* LaSc$_{3}$As$_{4}$Te$_{4}$ (space group Pm): vdW-DF3-opt2 (remark: doubtful: it includes the strain energy of another functional's geometry) energy of mixing from ScAsTe and LaAsTe in the Pnma structure 25.82 meV/atom
* La$_{3}$ScAs$_{4}$Te$_{4}$ (space group Pm): WC (remark: doubtful: it includes the strain energy of another functional's geometry) energy of mixing from ScAsTe and LaAsTe in the Pnma structure 19.62 meV/atom